According to DFT (r2SCAN), a Zn atom (bonded to 4 O; 3.74 Å from the defect) at an O vacancy (charge 0; the missing O was bonded to 1 In, 2 Ga and 1 Zn; nearest metals Zn at 1.7 Å, Ga at 1.8 Å, Ga at 1.9 Å, In at 2.5 Å and Zn at 3.7 Å) in amorphous InGaZnO₄ with a low mass density of 5.24 g cm⁻³ (remark: not checked against measurements; a learned potential made the glass; with the core hole its sign may differ) has a ΔEB(Zn 1s, initial state) with respect to the pristine-film Zn average of 0.06 eV and an initial-state contribution to the Zn 1s binding energy shift, referenced to the same atom with no defect present of 0.45 eV.